Calculated properties

With r²SCAN+SOC, we obtain for Tl2Ga2AlAs5 (space group R3m) a calculated bandgap of 0.0 eV. With HISS, we obtain for tetragonal Ag1 Au1 In1 Sn1 (space group I-4m2) a calculated bandgap of 0.0 eV.